{"formula": "WMoTiC₃", "sg": "No. 174", "xc": "HSE06", "remark": "without LO-TO splitting", "ω_max(Γ) [cm^-1]": 680}
{"formula": "BaBO₃", "sg": "No. 1", "case": "at p = 4.5 GPa", "xc": "HISS", "volume [Å^3/atom]": 14.1}
{"formula": "ordered LiMgSb₀.₅P₀.₅", "sg": "No. 99", "xc": "PBEsol", "volume [Å^3/atom]": 21.1}
{"formula": "Ge7S2SeTe4", "sg": "R3m", "xc": "r2SCAN", "volume [Å^3/atom]": 25.3}